DFT results

r2SCAN-D4//ωB97X-D3(BJ) gives the gas-phase dissociation MgPhCl → MgPh + Cl (remark: not checked against measurements) an energy required to break the bond at T = 0 K of 4.78 eV.

r2SCAN+rVV10 gives polar orthorhombic ZrO2 (space group 29) with a cation-site Ce fraction of 6.25% ((001) film at +2% biaxial strain, one quasi-random Zr30Ce2O64 cell, uniform polarization reversal with the polar and spacer layers swapping roles) (remark: the band's highest image may be no saddle) a volume per cation site (TS) of 35.42 Å³ and a calculated electronic band gap (at the transition state) of 2.56 eV.

r2SCAN+rVV10//rev-vdW-DF2 gives N2H4(ads) → NH2NH(ads) + H(ads) on acetylacetonate-covered Mo(110) (2.3 ligands/nm²) (1.75 nm² cell, acac: acetylacetonate) (remark: not checked against measurements; the layer has a lower arrangement that the search missed) a Δ_rE for separately adsorbed species of -1.07 eV.

PBEsol predicts that the band of the O-H stretch of weakly hydrogen-bonded OH bonded to Mg and Si (one mode per cell) at the reacting site after the step Mg-O-H* + HfCl4 → Mg-O-HfCl3* + HCl (earlier: MgCp2 binds at O-H and loses Cp as CpH, then H2O replaces the grafted group's Cp with OH, releasing CpH) on hydroxylated α-cristobalite SiO2(101) (single silanols, 4.9 OH/nm²) (1.6 nm² cell) (remark: the product may have lower forms) has a bond length averaged over the stretching bonds of 0.995 Å.

r²SCAN predicts that an extra Ag atom in amorphous GeSe (charge +1, mean over cells' lowest sites) (remark: this method missed its lab check; a learned potential made the glass) has a nearest-neighbor distance of Ag of 2.58 Å.

DD-PBE0 on HSE06 geometries predicts that a magnesium substitutional next to a boron substitutional in diamond (carbon) (charge 0, spin 1/2, about Cs symmetry, nucleus: C with 3 C at 1.48 to 1.50 Å and 1 Mg at 1.87 Å, 2.92 Å from the atom with the most spin, mean of 2 alike) has a ¹³C Fermi contact term a of 18.6 MHz, an anisotropic ¹³C HFC A_aniso (A∥ = A_iso + 2A_aniso) of 11.3 MHz and a spin density integrated over the atom's Voronoi cell of 0.091 electrons.

PBEsol + Kubo-Greenwood predicts that Ta randomly substituted for W in tungsten (W) in Im-3m, #229 (6.0 per 100 lattice sites, atoms at rest, averaged over directions) (remark: the extrapolation to zero broadening is over 20% unsure; spin-orbit coupling, which is left out, would probably raise it) has a residual electrical resistivity of 1.8 μΩ-cm and a ρ_res/c (c = defect concentration) of 0.30 μΩ cm per % of sites.

RPBE predicts that platinum-vacancy-assisted migration of platinum-site indium in platinum (Pt) (path: the lowest for long-range travel) (remark: the same calculation in PBEsol missed its lab check) has a lowest principal component of the activation elastic dipole tensor, transition state minus the orientation average of the ground state (positive if the crystal expands) of -0.9 eV, a second-largest eigenvalue of the migration dipole tensor P_sad − ⟨P_gs⟩, ground state averaged over its orientations, positive sign for dilation of 3.2 eV and a largest eigenvalue of ΔP_ij = P_ij(saddle) − ⟨P_ij(ground state)⟩ averaged over orientations (positive for lattice expansion) of 9.7 eV.